First-principles data

Task: estimate the r2SCAN+rVV10 result for GeRbS₅Ta (space group #2).
Answer: G 14.6 GPa, modulus of elasticity 36.4 GPa, lateral contraction ratio ν 0.25, crystallographic density Dx 4.19 g/cm3, K 20.0 GPa and A^U 2.9
When GeRbS5Ta (triclinic) is measured, the density is 4.149 g/cm³ (calculated from X-ray cell).

Q: What does r²SCAN give for Au₄Mg₂Ni (space group #139)?
A: The G is 39.7 GPa, the modulus of elasticity is 107 GPa, the lateral contraction ratio ν is 0.34, the crystallographic density Dx is 12.3 g/cm3, the K is 113 GPa and the A^U is 0.66.

Task: estimate the r²SCAN result for Cu₂In₃La₃Pd (space group #189).
Answer: G 24.4 GPa, modulus of elasticity 65.8 GPa, lateral contraction ratio ν 0.35, crystallographic density Dx 7.69 g/cm3, K 69.9 GPa and A^U 2.7

Q: What does r²SCAN give for BaSn₃Sr (space group #63)?
A: The G is 15.6 GPa, the modulus of elasticity is 40.6 GPa, the lateral contraction ratio ν is 0.30, the crystallographic density Dx is 5.34 g/cm3, the K is 33.7 GPa and the A^U is 1.3.

Task: estimate the r²SCAN result for Ag₇MgZn₄ (space group #2).
Answer: G 27.6 GPa, modulus of elasticity 75.7 GPa, lateral contraction ratio ν 0.37, crystallographic density Dx 8.86 g/cm3, K 96.5 GPa and A^U 3.8

Q: What does r2SCAN+rVV10 give for C₇H₁₀N₂ (space group #14)?
A: The G is 5.2 GPa, the modulus of elasticity is 13.5 GPa, the lateral contraction ratio ν is 0.31, the crystallographic density Dx is 1.24 g/cm3, the K is 11.8 GPa and the A^U is 3.8.

Q: What does r²SCAN give for C₂GeSc₄Zn (space group #187)?
A: The G is 59.0 GPa, the modulus of elasticity is 146 GPa, the lateral contraction ratio ν is 0.24, the crystallographic density Dx is 4.21 g/cm3, the K is 93.0 GPa and the A^U is 0.10.

Q: What does r²SCAN give for RhTa₆W (space group #139)?
A: The G is 96.1 GPa, the modulus of elasticity is 253 GPa, the lateral contraction ratio ν is 0.32, the crystallographic density Dx is 16.6 g/cm3, the K is 230 GPa and the A^U is 0.04.

Q: What does r2SCAN+rVV10 give for Ba3MnUS6 (space group R-3c)?
A: The G is 32.6 GPa, the modulus of elasticity is 81.8 GPa, the lateral contraction ratio ν is 0.26, the crystallographic density Dx is 5.23 g/cm3, the K is 55.9 GPa and the A^U is 0.16.

Q: What does r²SCAN give for CoRh (space group P4/mmm)?
A: The G is 95.1 GPa, the modulus of elasticity is 250 GPa, the lateral contraction ratio ν is 0.31, the crystallographic density Dx is 10.5 g/cm3, the K is 224 GPa and the A^U is 1.7.

Task: estimate the r²SCAN result for Ga₄HfTa₂ (space group #139).
Answer: G 87.5 GPa, modulus of elasticity 221 GPa, lateral contraction ratio ν 0.26, crystallographic density Dx 11.6 g/cm3, K 155 GPa and A^U 0.51

Q: What does r2SCAN+U give for NaNiF3 (space group Cmcm)?
A: The G is 35.5 GPa, the modulus of elasticity is 92.3 GPa, the lateral contraction ratio ν is 0.30, the crystallographic density Dx is 4.18 g/cm3, the K is 75.6 GPa and the A^U is 0.73.